Calculated properties

| formula | space group | system | theory | result |
|---|---|---|---|---|
| Zr3Ta3In2 | #107 | at the lattice parameters of Ta3Nb3In2 | MACE-MPA-0 (machine-learned potential) | elastic constant C44 84.86 GPa; Poisson's ratio (Hill average) 0.391; longitudinal speed of sound in a polycrystal 4.765 km/s; transverse speed of sound in a polycrystal 2.014 km/s; elastic Debye temperature 254.2 K |
| Be2GeSiBi4 | #82 | - | PET-OMat-S (machine-learned potential) | elastic constant C44 33.66 GPa; Poisson's ratio (Hill average) 0.257; longitudinal speed of sound in a polycrystal 3.409 km/s; transverse speed of sound in a polycrystal 1.950 km/s; elastic Debye temperature 210.9 K |
| NiPd2Fe | #123 | - | EAM (force field) | elastic constant C44 82.20 GPa; Poisson's ratio (Hill average) 0.363; longitudinal speed of sound in a polycrystal 4.793 km/s; transverse speed of sound in a polycrystal 2.220 km/s; elastic Debye temperature 314.5 K |
| Nb3TiGe2Sn2 | #156 | - | PET-OMAD-S (machine-learned potential) | elastic constant C44 125.5 GPa; Poisson's ratio (Hill average) 0.275; longitudinal speed of sound in a polycrystal 5.306 km/s; transverse speed of sound in a polycrystal 2.957 km/s; elastic Debye temperature 366.2 K |
| Na2LiCu3C6 | #155 | - | PET-OMat-S+D3(BJ) (machine-learned potential) | elastic constant C44 2.81 GPa; Poisson's ratio (Hill average) 0.292 |
| Ga7P5Sb2 | R3m | - | GFN1-xTB (tight binding) | elastic constant C44 25.05 GPa; Poisson's ratio (Hill average) 0.340; Vickers hardness (empirical estimate) 3.507 GPa; longitudinal speed of sound in a polycrystal 4.692 km/s; transverse speed of sound in a polycrystal 2.313 km/s; elastic Debye temperature 267.2 K |
| tantalum phosphide (TaP) | #109 | - | PET-OMat-S (machine-learned potential) | elastic constant C44 117.0 GPa; Poisson's ratio (Hill average) 0.263; longitudinal speed of sound in a polycrystal 5.732 km/s; transverse speed of sound in a polycrystal 3.249 km/s; elastic Debye temperature 427.4 K |
| LiTaTe2 | #194 | - | SevenNet-0 (machine-learned potential) | elastic constant C44 19.09 GPa; Poisson's ratio (Hill average) 0.337; longitudinal speed of sound in a polycrystal 3.077 km/s; transverse speed of sound in a polycrystal 1.527 km/s; elastic Debye temperature 178.8 K |